compound, case, functional, remark, result
clean monoclinic ZrO₂(1̄11) slab, "Zr atom (bonded to 4 N, and to 2 O of the surface) of intact adsorbed Zr(NMe2)4, areal coverage of 0.75 per square nanometer", r²SCAN ΔSCF on r²SCAN+rVV10 geometries, "its lab check passed, but had no case like this; at best metastable, as a reacted form is lower; less sure for a transition metal in a compound", Zr 3d5/2 binding energy shift relative to the substrate peak -1.08 eV; initial-state contribution to the Zr 3d5/2 core-level shift relative to the substrate peak -1.04 eV; screening component of the substrate-referenced zirconium 3d5/2 binding-energy shift -0.04 eV
α-cristobalite SiO₂(101) at a surface fluorine coverage of 4.9 nm⁻², "Zr atom (in C9H17N2Zr; bonded to 2 N and 5 C, and to F of the surface) of reacted ZrCp(NMe2)3 (split into C9H17FN2Zr (with F from the slab, with no bond to the surface) and C2H6N (on Si)), areal coverage of 0.61 per square nanometer", PBEsol ΔSCF on r²SCAN+rVV10 geometries, not checked against measurements; other products may be lower; less sure for a transition metal in a compound, zirconium 3d5/2 core-level binding-energy shift relative to gas-phase CpZr(NMe2)3 Zr bonded to 3 N and 5 C 0.95 eV
fluorinated monoclinic HfO₂(001) surface with 7.6 bridging F atoms per nm², "Zr atom (bonded to 4 Cl, and to O and F of the surface) of intact adsorbed ZrCl4, areal coverage of 0.95 per square nanometer", PBEsol ΔSCF on r²SCAN+rVV10 geometries, "not checked against measurements; one of several forms of this termination; the surface is metastable, as it has a lower form; less sure for a transition metal in a compound", shift in Zr 3d5/2 core ionisation energy relative to zirconium attached to 4 Cl in ZrCl₄ gas -1.16 eV
hydroxylated hexagonal La₂O₃(0001) (10.0 OH/nm²), "Zr atom (in C7H11NZr; bonded to N and 5 C, and to 3 O of the surface) of the adsorbed product of the step O-H* + O-Zr(C5H5)(NMe2)2* → (O)2Zr(C5H5)(NMe2)* + HNMe2 (earlier: ZrCp(NMe2)3 binds at O-H and loses NMe2 as HNMe2), areal coverage of 0.83 per square nanometer", r²SCAN ΔSCF on r²SCAN+rVV10 geometries, "not checked against measurements; one of several forms of this termination; the surface is metastable, as it has a lower form; the product may have lower forms; a little less sure, as it converged slowly; less sure for a transition metal in a compound", zirconium 3d5/2 core-level binding-energy shift relative to gas-phase CpZr(NMe2)3 Zr bonded to 3 N and 5 C -1.25 eV; final-state (screening) part of the Zr 3d5/2 shift (relative to Zr bonded to 3 N and 5 C in gaseous ZrCp(NMe2)3) -0.60 eV
OH-terminated amorphous Al₂O₃ (7.2 OH nm⁻²), "Zr atom (in C12H33N4Zr; bonded to 4 N, and to O of the surface) of reacted Zr(NEtMe)4 (turned into C12H33N4Zr (with H from the slab, on O)), areal coverage of 0.45 per square nanometer", PBEsol ΔSCF on r²SCAN+rVV10 geometries, "not checked against measurements; one small patch, and a learned potential made the glass; the surface is metastable, as it has a lower form; other products may be lower; less sure for a transition metal in a compound", core-level Zr 3d5/2 binding-energy shift (relative to Zr bonded to 4 N in gaseous Zr(NEtMe)4) 0.53 eV
β-Si₃N₄(0001) surface with 6.0 OH and 6.0 NH groups per nm², "Zr atom (in C12H33N4Zr; bonded to 4 N, and to O of the surface) of reacted Zr(NEtMe)4 (turned into C12H33N4Zr (with H from the slab, on O)), areal coverage of 0.67 per square nanometer", r²SCAN ΔSCF on r²SCAN+rVV10 geometries, "not checked against measurements; the surface is metastable, as it has a lower form; other products may be lower; less sure for a transition metal in a compound", core-level Zr 3d5/2 binding-energy shift (relative to Zr bonded to 4 N in gaseous Zr(NEtMe)4) 0.55 eV; initial-state part of the Zr 3d5/2 shift (relative to Zr bonded to 4 N in gaseous Zr(NEtMe)4) 1.32 eV; final-state (screening) part of the Zr 3d5/2 shift (relative to Zr bonded to 4 N in gaseous Zr(NEtMe)4) -0.77 eV